Calculated properties

formula	space group	case	theory	remark	result
m-ZrO2	-	bismuth-for-zirconium substitution, charge 0, spin 1/2, about C1 symmetry, nucleus: O with 2 Zr at 2.03 to 2.14 Å and 1 Bi at 2.13 Å, 2.13 Å from the atom with the most spin	r²SCAN on HSE06 geometries	this charge is never the stable one	quadrupole coupling eQVzz/h of ¹⁷O -3.24 MHz; net spin on the atom (in its Voronoi cell) 0.110 electrons
non-crystalline In–Ga–Zn oxide with [In]:[Ga]:[Zn] = 1:3:2	-	Zn atom (bonded to 5 O; 2.34 Å from the defect) at interstitial H (charge +1; as a hydroxyl; nearest metals Zn at 2.3 Å, In at 2.6 Å, Ga at 2.8 Å, Zn at 2.9 Å and Ga at 2.9 Å)	r2SCAN	not checked against measurements; a learned potential made the glass; includes a lasting rearrangement of the glass; without the cell's charged background, about 0.2 eV higher per unit of positive charge; with the core hole its sign may differ	initial-state Zn 1s binding-energy shift (relative to its element's mean in the defect-free film) -0.40 eV; initial-state Zn 1s binding-energy shift (relative to the same atom without the defect) -0.34 eV
W2C	P-31m	potassium-for-tungsten substitution	PBEsol on r²SCAN geometries	not checked against measurements	solution energy (against bulk K and bulk W) 5.44 eV
AlCl2–Cl bond-breaking step AlCl3* → AlCl2* + Cl* on Al-terminated Al3Ta(110) with 8.6 CH3O nm⁻² preadsorbed	-	cell cross-section 1.4 nm^2	optB88-vdW//rev-vdW-DF2	the same calculation in rev-vdW-DF2 missed its lab check on clean surfaces' barriers; the saddle has no imaginary mode on a rigid slab; the surface itself rearranges; counts from the reactant's rearranged layer; the top may be too high, as its layer is in a higher form than the reactant's	energy of the transition state relative to the gas-phase reactant 1.03 eV
aqueous cleavage of the In-O bond of In(OH)2(H2O)-OGa(OH)2(H2O) (a cluster model of an oxide of In, Ga, Zn or Sn, such as IGZO or ITO) by H2O2 (keeping its O-O bond)	-	3 additional explicit water molecules, 1 M etchant, pathway in which the metal first binds the incoming group	ωB97M-V/SMD//B3LYP-D4	this method missed its lab check; the metal has fewer neighbors than in many solids, so may react far more easily than its film; the metal may hold too few waters; ωB97M-V's barriers on metals are below measured ones; forms with a further bridge, which can be much lower, were left out	Gibbs energy barrier at 25 °C (largest rise from the reactants or any minimum reached first) 39.4 kJ/mol; log10 of the Eyring rate per bond in s⁻¹ (25 °C, 1 mol/L of etchant) 5.9
amorphous In-Zn-O with In:Zn = 1:3	-	O atom (neighbours Zn at 1.89 Å (which has 3 O), Zn at 1.95 Å (4 O), Zn at 1.97 Å (5 O), In at 2.14 Å (5 O); 2.17 Å from the defect) at an O vacancy (charge 0; the missing O was bonded to 1 In and 3 Zn; nearest metals In at 1.7 Å, Zn at 1.8 Å, Zn at 2.1 Å, Zn at 2.5 Å and In at 3.3 Å), 1 eV smearing, energy calibration from the experimental ZnO peak position	r²SCAN with half a core hole	such values missed their lab check; a learned potential made the glass; it may ionize in a larger cell	onset of the O K-edge absorption (where the cross-section reaches 0.25 Mb) 531.40 eV; centroid of the O K-edge absorption (over 528 to 548 eV) 539.16 eV; peak energy of the O K-edge absorption (1st of 3 peaks) 535.0 eV; peak energy of the O K-edge absorption (2nd of 3 peaks) 536.6 eV; peak energy of the O K-edge absorption (3rd of 3 peaks) 542.8 eV
the gas-phase insertion B(CH3)3 + GeH2 → CH3B(CH3)GeH2CH3	-	-	CCSD(T)//ωB97X-D3(BJ)	-	reaction enthalpy at 298 K -135.2 kJ/mol
substitutional magnesium on an tungsten site in a-Ru46W28N26	-	unweighted average over sites	r2SCAN	a learned potential made the glass	Bader charge of Mg 1.67 e; Bader volume of Mg 5.0 Å³; magnetic moment of Mg 0 μB; distance from Mg to its nearest atom 2.05 Å
GaN	-	pair made of a silicon-for-gallium substitution and a native nitrogen interstitial, charge +1, Cs symmetry, local vibrational mode: the 6th highest of 11, mostly of atoms other than the defect's N and Si	r2SCAN	may lie within the host's longitudinal optical band	share of the mode's kinetic energy (on an N 1.35 Å from the defect's N) 0.50; share of the mode's kinetic energy (on an N 1.78 Å from the defect's Si, the higher in share of 2 such) 0.19; share of the mode's kinetic energy (on the defect's Si) 0.06; share of the mode's kinetic energy (on an N 1.78 Å from the defect's Si, the lower in share of 2 such) 0.04; share of the mode's kinetic energy (on a nearby Ga) 0.02
rutile GeO2	P42/mnm	W on Ge's site, charge +1, 1 unpaired electron, no free-carrier scattering, 1e20 defects/cm³, averaged over directions	PBEsol (partly with r²SCAN force constants) + T-matrix and Boltzmann transport	the same calculation in r2SCAN missed its lab check on dopants that give free carriers; leaves out scattering by the defect's spin or reorientation	lattice thermal conductivity at 300 K (with only the defect's mass change) 35.0 W/(m K)
otherwise clean GaP(110)	-	reaction In(CH3)2* → InCH3* + CH3* (decomposition of an adsorbed fragment; the group's CH3 moves to a surface Ga atom that is three or more bonds from its site, and its In atom bonds to a surface Ga atom that is three or more bonds from its site) at two bonded surface atoms (Ga-CH3 and P-In(CH3)2), 1.25 nm² cell	r²SCAN+rVV10	not checked against measurements	reaction energy 0.21 eV; reaction energy (to the product, at the best site found) -0.68 eV
elementary step Si2H6* → SiH3SiH2* + H* on the Si termination of NbSi2(10-12) at 9.1 nm⁻² Cl precoverage	-	cell cross-section 1.53 nm^2	optB88-vdW//rev-vdW-DF2	the same calculation in rev-vdW-DF2 missed its lab check on clean surfaces' barriers; the surface itself rearranges; the layer rearranges into a lower form than its reference; the layer rearranges into a higher form than its reference, and a lower one may exist; an adsorbed state may be short-lived; the layer has a lower arrangement that the search missed; counts from the reactant's rearranged layer; the top may be too high, as its layer is in a higher form than the reactant's; the search may have missed a lower arrangement of the layer; may include a further rebuilding of the surface; the barrier may be far too high, as the top wasn't joined to the reactant; getting through the layer probably has a higher barrier; no saddle, as the path falls straight to the products	energy of the proposed path's top above the separately adsorbed products 0.92 eV